PBE predicts that Pt4NaKSe3S3 (Cm) has an energy of mixing from K2Pt4Se3S3 and Na2Pt4Se3S3 in the Cm structure of 4.609 meV/atom.
SevenNet-l3i5 (machine-learned potential) predicts that HfTiO4 (Pc) (remark: doubtful) has a volume of 11.3 Å³ per atom.
PBE predicts that the (001) surface of beta-SnF2 (P212121) (12.4 Å film) (remark: doubtful: it includes the strain energy of another functional's geometry) has a surface energy of 0.28 J/m².
PET-MAD-S 1.6 (machine-learned potential) predicts that an isolated sheet of ReMoS4 (Pm) (1 layer) (remark: doubtful: it includes the strain energy of another functional's geometry) has an energy of formation of -0.68 eV per atom.
PBEsol predicts that the C_i^× defect in Ir3La (C2/m) (36-atom cell) has a largest shift of a host atom of 0.336 Å.
PBEsol gives a (010) slab of Al3PAsSb (Cm) (8.2 Å film) an electron affinity of 4.35 eV.
LDA gives the S_Mo^× defect in MoZrS4 (P-6m2) (24-atom cell, from the pure elements) (remark: doubtful: it includes the strain energy of another functional's geometry) a defect formation energy of 4.50 eV.
LDA predicts that a (100) slab of CdSiO3 (C2/m) (20.2 Å film) (remark: doubtful: it includes the strain energy of another functional's geometry) has a surface energy of 0.44 J/m².
PBE gives Al3AsSb2 (P3m1) a computed smallest direct gap of 0.446 eV.
r²SCAN gives a (100) slab of CaSb2 (Cmcm) (6.8 Å film) (remark: doubtful: it includes the strain energy of another functional's geometry) a surface energy of 0.76 J/m².
revPBE predicts that the N_O defect (site 1 of 4) in Ag3LaBa2O7 (Pmmm) (7.14% N) has a density of states within about 0.4 eV of the Fermi level of 0.388 states/eV per atom.
PBE+D3(BJ) gives an isolated sheet of FeS (P4/nmm) (1 layer) a mean distance to the nearest neighbour of 2.173 Å, a height between the outermost atoms of 2.474 Å and a lattice constant a of 3.573 Å.